Formula; Space group; System; Theory; Theoretical bandgap of the junction crystal including SOC [eV]
InAlAs2; R3m; donors: 5, acceptors: 5, bias: 0.3; HSE06 with spin-orbit coupling, on the junction's k-mesh; 1.21
CsMgZnBiSe; C2221; donors: 10, acceptors: 10, bias: 0.3; HSE06 with spin-orbit coupling, on the junction's k-mesh; 1.31
Bi4Se3S3; Pmc21; -; HSE06 with spin-orbit coupling, on the junction's k-mesh; 1.11
InGaAsP; I212121; donors: 5, acceptors: 5, bias: 0.3; HSE06 with spin-orbit coupling, on the junction's k-mesh; 1.23
CdAlSbSe; Pmn21; donors: 5, acceptors: 5, bias: 0.3; HSE06 with spin-orbit coupling, on the junction's k-mesh; 1.39